Computed values

Calculations on MoCl5 adsorbed on a full inhibitor layer of 3-hexyne (bound by hexyne + H* → C6H11*; 2.7 per nm²) on amorphous MoO3 with 4.1 × 10¹⁴ OH/cm² (model of Mo native oxide) (lateral cell area: 1.46 nm²) with r2SCAN+rVV10 (remark: one patch of a glass that a learned potential made) yield a shortest distance from the molecule's Mo to the surface's O of 2.06 Å, a vertical distance of the precursor's Mo above the undisturbed layer's highest heavy atom of -2.4 Å and a total Bader charge of the adsorbed molecule of -0.13 e.